Simulation summary

## BaMg<sub>4</sub>In [Cmcm, orthorhombic]
r²SCAN results
electrons per atom (filled shells, Ba 5p): 6.0
band centre from the Fermi level (filled shells, Ba 5p): -13.75 eV
electrons per atom (filled shells, In 5s): 1.7
band centre from the Fermi level (filled shells, In 5s): -5.55 eV
electrons per atom (filled shells, In 5p): 3.9
band centre from the Fermi level (filled shells, In 5p): -1.74 eV

## Y3Mg3PtGa2 [P-62m]
r²SCAN results
electrons per atom (filled shells, Ga 4p): 3.0
band centre from the Fermi level (filled shells, Ga 4p): -1.41 eV